* Ca2Ni2Ge (Fdd2): DFT-r2SCAN compression modulus 68 GPa
* Sr2Ir3PtGe4 (P-4m2): DFT-r2SCAN V/N 18.9 Å3/atom
* Ba2Zn17 (R-3m): DFT-r2SCAN Im ε_inter at ħω = 0.5 eV 120, Im ε_inter at ħω = 0.75 eV 77, Im ε_inter at ħω = 1 eV 49, Im ε_inter at ħω = 1.25 eV 46, Im ε_inter at ħω = 1.5 eV 43, Im ε_inter at ħω = 2 eV 34
* HfTiFe (Imma): DFT-r2SCAN theoretical E_gap with SO coupling 0.00 eV
* SrMg2FeH8 (P-3m1): DFT-HSE06 theoretical band gap 3.86 eV
* Mg2IrAu (P4/mmm): DFT-r2SCAN compression modulus 124 GPa
* Ti4VPd3 (P4/mmm): DFT-r2SCAN V/N 15.4 Å3/atom
* ScZr2Zn9 (R-3m): DFT-r2SCAN average Bader volume per Sc atom 13.1 Å3, average Bader volume per Zr atom 16.6 Å3, average Bader volume per Zn atom 16.3 Å3
* Nd3CuSiS7 (P63): r2SCAN shifted to the HSE06 gap n(0) 2.55, high-frequency dielectric constant 6.49, refractive index n (λ = 589 nm) 2.70, birefringence in the long-wavelength limit 0.086, birefringence value (Δn) at λ = 589 nm 0.117, direct absorption edge (α = 1 μm⁻¹) 2.94 eV
* Ba2GdFeO6 (Fm-3m): r2SCAN+U shifted to the HSE06 gap direct optical absorption coefficient α at λ = 589 nm 11 per μm, ideal solar conversion efficiency of a 0.5 micron thick PV cell without phonon-assisted absorption 22.0 %
* HfTi5N4 (C2/m): DFT-r2SCAN electric field gradient Vzz at Hf -11.1 ×10²¹ V/m², EFG asymmetry (Hf) 0.24, magnitude of CQ(Hf) 906 MHz, highest nuclear quadrupole resonance frequency of hafnium 193 MHz
* Mg5PdZn2 (I4/mcm): DFT-r2SCAN color coordinate L* 94, CIELAB a* 0.00, CIELAB b* (+ yellow, − blue) 4, C*ab 4